Computed values

* TiMo2S2Se4 (P3m1, #156), at 0.5 GPa: rVV10 K0 50 GPa
* potassium oxide (KO) (Cmce, #64), uniaxial [100] strain of -0.75%: mBJ hole effective mass (harmonic mean over directions) 7.672 m_e
* strontium tin sulfide (Sr3SnS4) (Pm-3m, #221): PET-MAD-S 1.6 (machine-learned potential) K0 53 GPa
* intermetallic YAgCuCd (F-43m, #216): MACE-MPA-0 (machine-learned potential) modulus of rigidity (Hill average) 16.97 GPa, E_Hill 47.01 GPa, elastic stiffness constant C11 81.27 GPa, elastic stiffness constant C12 61.44 GPa, elastic stiffness constant C44 24.33 GPa, Hill-averaged Poisson ratio 0.385
* ordered In0.5Ga0.5F3 (R-3, #148): GGA-PBEsol elastic stiffness constant C33 90.58 GPa, elastic stiffness constant C44 50.35 GPa, Hill-averaged Poisson ratio 0.100, polycrystalline longitudinal elastic wave velocity vl 3.812 km s⁻¹, transverse elastic wave velocity in the polycrystal 2.542 km s⁻¹, Debye temperature (elastic) 350.2 K
* Co3CuAl2 (P3m1), at 4.5 GPa: PBEsol+DMFT largest lasting magnetic moment of any d shell in the paramagnetic regime 0.509 μ_B, largest equal-time local magnetic moment of any d shell 1.502 μ_B, ratio of the quasiparticle effective mass to the band mass 1.773
* intermetallic PtAu3Cu2Al10 (Amm2, #38): r²SCAN density ρ 7.935 g/cc, average nearest-neighbor distance 2.622 Å, a-axis length 5.932 Å, cell length b 5.451 Å, c 15.31 Å, average distance from the Au site to its 12 nearest neighbors 2.851 Å
* intermetallic MnIr2Al3 (P4/mmm, #123), ε_biax = -2.4% in the (110) plane: GGA-PBEsol lattice strain perpendicular to the (110) planes 1.693 %
* LaY4 (R-3m): HSE06 lowest q = 0 optical phonon frequency ν_opt (minus sign if imaginary) 36.39 cm^-1
* In3GaNAs3 (R3m), at 2 GPa: GGA-PBEsol DOS within ~0.2 eV of EF 0.137 states/eV per atom
* magnesium selenide (MgSe2) (C2/c, #15): PET-OMAD-S (machine-learned potential) mean atomic volume 24.0 A^3/atom
* Ta3WAl12 (Immm), +3% biaxial strain in the (001) plane, other dimensions held: SevenNet-l3i5 (machine-learned potential) strain energy per atom 25.05 meV/atom, average in-plane normal stress (+ tensile, − compressive) 7.882 GPa